Simulation summary

CrTiN2 (P4/mmm), (110)-oriented surface, d_slab = 4.2 Å
functional: DFT (PBEsol)
density of states within about 0.2 eV of the Fermi level: 0.515 states/eV per atom
spin polarisation near the Fermi level: 16.94 %
largest spin moment on one atom: 1.903 μB

Ti2Te2P (R-3m), sheet, 2 layers
functional: r²SCAN+D3(BJ)
density of states within about 0.2 eV of the Fermi level: 0.396 states/eV per atom

rhombohedral Sb (R-3m), (0001) surface, 7.4 Å film
functional: DFT-LDA
remark: doubtful
density of states within about 0.2 eV of the Fermi level: 0.089 states/eV per atom

Ga-I
functional: DFT (PBEsol)
density of states within about 0.2 eV of the Fermi level: 0.219 states/eV per atom
mean Fermi velocity: 7.952 10⁵ m/s

PtSeTe (P3m1), (11-20)-oriented surface, d_slab = 5.9 Å
functional: DFT (PBEsol)
density of states within about 0.2 eV of the Fermi level: 0.334 states/eV per atom

V, (110) slab, approximately 11 Å thick
functional: DFT-LDA
density of states within about 0.2 eV of the Fermi level: 1.722 states/eV per atom

TiS (P-6m2), (11-20)-oriented surface, d_slab = 9.8 Å
functional: DFT-LDA
density of states within about 0.2 eV of the Fermi level: 0.920 states/eV per atom

FeCoNi (I4mm), (100)-oriented surface, d_slab = 6.1 Å
functional: DFT (PBEsol)
density of states within about 0.2 eV of the Fermi level: 1.020 states/eV per atom
spin polarisation near the Fermi level: -66.91 %
largest spin moment on one atom: 2.855 μB